{"formula": "ordered Mg0.5Zn0.5S(001) surface", "sg": "#115", "case": "a half-occupied layer of Zn termination above S, from the bulk band edges", "xc": "r²SCAN", "ionisation energy [eV]": 6.39}
{"formula": "C14H9CuNO5(100) surface", "sg": "#4", "case": "H (out of C3H3) termination above H (out of CH), 2 C (out of C3H2), H, CH2 (out of C3H2), N, C, C (out of CH), C3H2 (out of C3H3) and C", "xc": "r²SCAN+rVV10", "outward relaxation of surface H atoms relative to the slab center [Å]": 0.19}
{"formula": "γ-GdH3(10-10) surface", "case": "GdH3 termination above H, from the bulk band edges", "xc": "HSE", "ionisation energy [eV]": 2.80}
{"formula": "MgS", "sg": "#160", "case": "S-site P, site at 0 0 0.31, multiplicity 3, Wyckoff letter a", "xc": "HSE", "charge-state transition level (3+/2+) referenced to the VBM [eV]": 0.60, "charge-state transition level (3+/2+) under the CBM [eV]": 3.93, "charge-state transition level (2+/+) referenced to the VBM [eV]": 0.86, "charge-state transition level (2+/+) under the CBM [eV]": 3.67, "charge-state transition level (+/0) referenced to the VBM [eV]": 1.40, "donor ionization energy (+/0) [eV]": 3.13}
{"formula": "AlV3O9", "sg": "#15", "case": "vanadium-site Si, Wyckoff 4e, x = 0, y = 0.49, z = 0.25", "xc": "r²SCAN with HSE06 band edges", "remark": "further charges may be stable", "emission linewidth at room temperature for electron capture by the 0 charge state [eV]": 0.61}
{"formula": "TiSi2O6", "sg": "#15", "case": "O self-interstitial", "xc": "HSE", "remark": "further charges may be stable", "charge-state transition level (2+/0) referenced to the VBM [eV]": 1.65, "charge-state transition level (2+/0) under the CBM [eV]": 3.56, "charge-state transition level (0/2−) referenced to the VBM [eV]": 3.33, "charge-state transition level (0/2−) under the CBM [eV]": 1.89}
{"formula": "rhodonite (MnSiO3)", "case": "(01-1) surface plane, a half-occupied layer of O termination above Mn (out of MnO), O (out of MnO), a half-occupied layer of O and Si, from the bulk band edges", "xc": "HSE", "ionisation energy [eV]": 6.95}
{"formula": "Sr2LaGaO5", "sg": "#69", "case": "La-site Mg", "xc": "r²SCAN with HSE06 band edges", "emission linewidth at room temperature for electron capture by the 0 charge state [eV]": 0.68}